According to PET-OMat-S (machine-learned potential), CdAlSbSe (space group R3m, #160) (-3.6% biaxial strain parallel to (0001)) has an E(ε) − E(0) of 22.96 meV atom⁻¹ and a half-trace of the in-plane stress tensor (compression negative) of -3.525 GPa.

According to PET-OMat-S (machine-learned potential), ordered ZrMoAl0.75Ga0.25 (space group Amm2, #38) (-1.2% biaxial strain parallel to (001)) has an E(ε) − E(0) of 4.868 meV atom⁻¹ and a half-trace of the in-plane stress tensor (compression negative) of -3.623 GPa.

According to PET-OMat-S+D3(BJ) (machine-learned potential), ScI3 (space group R-3) (-3% biaxial strain in the (0001) plane) has an E(ε) − E(0) of 10.31 meV atom⁻¹ and a half-trace of the in-plane stress tensor (compression negative) of -1.543 GPa.

At the PBEsol level, ordered In0.8Ga0.2As0.2Sb0.8 (space group Imm2, #44) (-2.4% biaxial strain parallel to (001)) shows an E(ε) − E(0) of 7.895 meV atom⁻¹ and a half-trace of the in-plane stress tensor (compression negative) of -1.690 GPa.

At the GFN1-xTB (tight binding) level, ordered Sn0.25Si0.25Ge0.5 (space group Fmm2, #42) (+3% biaxial strain parallel to (010)) shows an E(ε) − E(0) of 11.22 meV atom⁻¹ and a half-trace of the in-plane stress tensor (compression negative) of 2.227 GPa.

According to PBEsol, thortveitite-type lutetium pyrosilicate (+3% (100) biaxial strain, out-of-plane dimension fixed) has an E(ε) − E(0) of 21.77 meV atom⁻¹ and a half-trace of the in-plane stress tensor (compression negative) of 8.856 GPa.

At the MACE-MPA-0 (machine-learned potential) level, Ta4W (space group R-3m) (-3% uniaxial strain along [11-20]) shows an E(ε) − E(0) of 8.020 meV atom⁻¹ and a uniaxial stress σ (positive in tension) of -4.869 GPa.

According to r2SCAN+D3(BJ), ordered CdS0.25Se0.75 (space group R3m, #160) (-2% biaxial strain parallel to (0001)) has an E(ε) − E(0) of 6.161 meV atom⁻¹ and a half-trace of the in-plane stress tensor (compression negative) of -1.805 GPa.

According to PET-OMat-S (machine-learned potential), Cr3N (space group P6322, #182) (-3% biaxial strain parallel to (0001)) has an E(ε) − E(0) of 23.37 meV atom⁻¹ and a half-trace of the in-plane stress tensor (compression negative) of -12.86 GPa.

At the PET-OMAD-S (machine-learned potential) level, stannite silver zinc tin sulfide (+1.5% biaxial strain parallel to (001)) shows an E(ε) − E(0) of 1.708 meV atom⁻¹ and a half-trace of the in-plane stress tensor (compression negative) of 0.781 GPa.

According to PET-OMAD-S+D3(BJ) (machine-learned potential), cubic perovskite rubidium magnesium chloride (-1% biaxial strain parallel to (110)) has an E(ε) − E(0) of 1.140 meV atom⁻¹ and a half-trace of the in-plane stress tensor (compression negative) of -0.791 GPa.

At the PET-OMAD-S (machine-learned potential) level, orthorhombic NiGe (space group Pnma) (+2% uniaxial strain along [001]) shows an E(ε) − E(0) of 1.581 meV atom⁻¹ and a uniaxial stress σ (positive in tension) of 1.882 GPa.

According to GFN1-xTB (tight binding), 3R-tungsten disulfide ([11-20] axis strained uniaxially by +3.6%) (remark: doubtful: it relaxed to a cell whose proportions differ from the given one's by over 8%) has an E(ε) − E(0) of 12.07 meV atom⁻¹ and a uniaxial stress σ (positive in tension) of 6.065 GPa.

According to r2SCAN, CrMo3Ru2 (space group R-3m) (+2.4% biaxial strain in the (11-20) plane, other dimensions held) has an E(ε) − E(0) of 29.93 meV atom⁻¹ and a half-trace of the in-plane stress tensor (compression negative) of 12.84 GPa.

At the Stillinger-Weber (force field) level, CdZn2S3 (space group I-4m2, #119) (+2.25% (001) biaxial strain, out-of-plane dimension fixed) shows an E(ε) − E(0) of 11.74 meV atom⁻¹ and a half-trace of the in-plane stress tensor (compression negative) of 3.741 GPa.

According to PET-OMAD-S (machine-learned potential), InGa2AlAs4 (space group Pmm2) (+1.6% biaxial strain in the (001) plane, other dimensions held) has an E(ε) − E(0) of 5.066 meV atom⁻¹ and a half-trace of the in-plane stress tensor (compression negative) of 2.032 GPa.